formula	system	theory	result
second transition state in the aqueous cleavage of the Si-C bond of SiF3-CH2Cl (a cluster model of a low-k film, as made or after a plasma) by HF2⁻	3 further explicit waters, etchant at 1 mol/L, associative path; at this point: Si-F forms and H transfer	B3LYP-D4/C-PCM	Si–C distance to the leaving group 1.899 angstrom; imaginary-mode frequency νi (magnitude) 123 cm-1; forming Si–F bond distance 2.333 angstrom; entering group–reaction centre–leaving group angle 179 °
intermediate in the aqueous cleavage of the Si-C bond of SiF3-C2H5 (a cluster model of a low-k film, as made or after a plasma) by OH⁻	3 further explicit waters, etchant at 1 mol/L, associative path; at this point: adduct	B3LYP-D4/C-PCM	Si–C distance to the leaving group 1.875 angstrom; d(Si–O) of the new bond 1.691 angstrom; ∠(new bond, bond to LG) 123 °
reactant complex of the gas-phase reaction Al(CH3CH(CH3)O)(CH3)2 + Si(NH2)(OSiH3)3 → Al(CH3CH(CH3)O)(CH3)(NH2) + Si(CH3)(OSiH3)3	singlet; second reactant: a molecular model of an amino group on oxide; surface modeled: silicon oxynitride	ωB97X-D3(BJ)	silicon–carbon distance for the bond that the reaction forms 4.03 angstrom; Mayer bond order of the Si–C bond formed in the reaction 0.00
Co(CH2CHCH2)(CO)3 + SiH(CH3)3 → CoH(CO)3 + Si(CH2CHCH2)(CH3)3 ligand-exchange transition state in the gas phase	singlet pathway	ωB97X-D3(BJ)	forming Si–C bond length 2.16 angstrom; Si–C Mayer bond order (forming bond) 0.59